Calculated properties

LiScSiO4 in Pnma; a learned potential, quasi-harmonic to first order, on a structure that the potential relaxed and DFT didn't; thermal expansion coefficient along the c axis at 300 K from a machine-learned potential: 11.6 ppm/°C
Co3Be2B in Cmmm, orthorhombic; a learned potential, quasi-harmonic to first order, on a structure that the potential relaxed and DFT didn't; thermal expansion coefficient along the c axis at 300 K from a machine-learned potential: 9.0 ppm/°C